With r2SCAN, we obtain for H at the Σ3 (112)[1-10] symmetric tilt grain boundary in bcc W (most stable interstitial site, one solute atom per 0.74 nm²) (remark: this method missed its lab check) a segregation energy from an interstitial site in bulk W (negative if bound) of -0.65 eV.